DFT results

- orthorhombic AlB2N2P [Imm2, orthorhombic]: r2SCAN formation energy per atom -0.66 eV atom⁻¹